{"formula": "clean Si(001)-(2×1) surface with rebonded SB step edges", "case": "reaction SiH3Cl(g) → SiH2Cl* + H* (dissociative adsorption) at two neighbouring rebonded atoms at a step's foot (bare Si and bare Si), A = 4.73 nm² per surface cell", "xc": "r2SCAN+rVV10", "remark": "the steps were kept buckled, though a level form with spins is lower in some methods", "transition-state interatomic distance of the Si–Si bond made in the reaction [Å]": 3.13, "TS distance between the H and Si atoms that become bonded [Å]": 1.89, "TS bond length of the Si–H bond that is cleaved [Å]": 1.59, "lower bound on the imaginary frequency of the transition state [cm-1]": 99}
{"formula": "a-Si₂N₂O with mixed termination (1.7 NH₂ + 3.4 OH + 3.4 NH per nm²)", "case": "reaction N-H* + MoOCl4 → N-MoOCl3* + HCl, A = 1.18 nm² per cell", "xc": "HSE06-D3(BJ)//r2SCAN+rVV10", "remark": "not checked against measurements; its edge-sharing tetrahedra may be unusually reactive; one patch of a glass that a learned potential made; other bonds change too; the slab has a lower form", "energy of the adsorbed products relative to the separated reactants [eV]": -0.64, "overall reaction energy, separated reactants to separated products [eV]": -0.33, "E_des of the gaseous product [eV]": 0.31}
{"formula": "Ir adatom on the Si-terminated (011) surface of MnP-type IrSi", "case": "without reconstruction, thermodynamically most stable termination", "xc": "r2SCAN + transition-state theory with r2SCAN vibrations", "remark": "this method missed its lab check on pure metals' adatoms; the perfect crystal would probably distort at 0 K; uses lower magnetic states in which it wasn't relaxed; the crystal distorts easily, so it may depend on the cell", "lg D_defect (D in cm²/s, 300 °C, ⊥ [100])": -14.8}
{"formula": "gas-phase reaction AsH2(tBu) + NH3 → AsH(tBu)(NH2) + H2", "xc": "ωB97M(2)//PBE0-D3(BJ)", "remark": "not checked against measurements", "molar enthalpy of reaction, Δ_rH_m, at 298 K [kJ/mol]": 36.8}
{"formula": "adsorbate-free Mo (110) facet", "case": "C atom (in CH2; bonded to 2 H, and to 3 Mo of the surface) of the adsorbed product of the step Me* → CH2* + H* (earlier: Me is adsorbed alone), adsorbed at an areal density of 0.89/nm²", "xc": "PBEsol ΔSCF on r2SCAN+rVV10 geometries", "remark": "the product may have lower forms", "C 1s binding energy (referenced to the Fermi level, calibrated to one measured line) [eV]": 283.57}
{"formula": "N occupying the oxygen site in amorphous 4:1:1 In-Ga-Zn oxide", "case": "on a fourfold-coordinated O site with In neighbors at 2.12, 2.15, 2.17 and 2.20 Å in the defect-free host", "xc": "DFT-r2SCAN", "remark": "a learned potential made the glass; not checked against measurements, and a related check on crystals missed; one site in one model", "ε(1+/1-) − Ev [eV]": 0.70}
{"formula": "monoclinic Hf₀.₅Zr₀.₅O₂, space group P21/c, with Ce substituted on 12.5% of the cation sublattice", "case": "on a (111) polar-phase template at +2% epitaxial strain, in its own energetically favored orientation, one Hf₁₄Zr₁₄Ce₄O₆₄ quasirandom configuration", "xc": "r2SCAN+rVV10", "average Bader charge of Ce [e]": 2.40, "average Bader charge of Hf [e]": 2.72, "average Bader charge of Zr [e]": 2.68, "average Bader charge of O [e]": -1.33}
{"formula": "the reaction CH3OH* → CH3* + OH* on Si-terminated hexagonal MoSi2(10-11)", "xc": "harmonic transition-state theory on rev-vdW-DF2", "remark": "this method missed its lab check on barriers; a structure isn't fully relaxed", "log10 of the forward rate coefficient in s⁻¹ at 200 °C": 5.1, "log10 of the forward rate coefficient in s⁻¹ at 300 °C": 6.7, "log10 of the forward rate coefficient in s⁻¹ at 400 °C": 7.8, "log10 of the reverse rate coefficient in s⁻¹ per surface site at 300 °C, for unit coverages of the reacting species": -8.6, "base-10 logarithm of the reactive sticking coefficient at 300 °C": -4.7}
{"formula": "the reaction AlH(acac)* → AlH* + acac* on Co(0001)", "case": "acac: acetylacetonate", "xc": "r2SCAN+rVV10//rev-vdW-DF2", "remark": "the same calculation in rev-vdW-DF2 missed its lab check", "reaction barrier measured from the adsorbed reactant [eV]": 1.53}
{"formula": "amorphous SiO₂ with 4.1 OH per 100 Å² of surface", "case": "reaction O-H* + HfCl4 → O-HfCl3* + HCl at a full inhibitor layer of 1,3-dimethylimidazol-2-ylidene (bound by IMe + H* → C5H9N2*; 0.7 per nm²), in-plane cell area 1.45 nm², pressure of the gas 10 Pa", "xc": "transition-state theory on r2SCAN+rVV10", "remark": "not checked against measurements; one patch of a glass that a learned potential made; the slab has a lower form; with estimated vibrations", "log10 of net reaction events per site per second at 150 °C, disregarding competing reactions": 3.2, "log10 of net reaction events per site per second at 250 °C, disregarding competing reactions": 4.1, "log10 of net reaction events per site per second at 350 °C, disregarding competing reactions": 4.1}
{"formula": "gaseous B(CO)", "case": "name: carbonylboron", "xc": "binary-encounter-Bethe (BEB) theory on Hartree-Fock orbitals with an ωB97M-V threshold", "remark": "not checked against measurements", "maximum total electron ionization cross section σ_max [Å²]": 4.58, "energy of the electron-impact ionisation cross-section maximum [eV]": 80}
{"formula": "H-covered InP(110) at a coverage of 10.9 H atoms/nm², starting from the clean surface", "case": "surface area of 1.47 nm² per cell", "xc": "r2SCAN+rVV10", "remark": "a rebuilt layer, which a real surface needn't reach; from a provisional projection", "average ICOHP per intact In–P backbond prior to modification, for raised surface In coordinated to 2 added H [eV]": -5.07, "mean ICOHP of unbroken In–P backbonds after surface modification (lifted surface In bound to 2 added H) [eV]": -3.79}